Formula	Case	Theory	Remark	Difference in gas-referenced transition-state energy between the covered and clean surfaces (covered − clean) [eV]
reaction Ru(C2H5)Cp(CO)2* + O* → Ru(cyclo[CCHCHCHCH])(C2H5)(CO)2* + OH* on Ru(0001) precovered with 5.0 O per nm²	1.59 nm² cell	RPBE//rev-vdW-DF2	the clean surface's cell may differ in width	0.95
reaction Rh(C2H4)2(Cp)* → Rh(C2H4)(Cp)* + C2H4* on Rh(111) precovered with 10.2 O per nm²	1.57 nm² cell	r2SCAN+rVV10//rev-vdW-DF2	the same calculation in rev-vdW-DF2 missed its lab check on clean surfaces' barriers; the slab's lower magnetic state isn't used; it binds differently on the clean surface	-0.75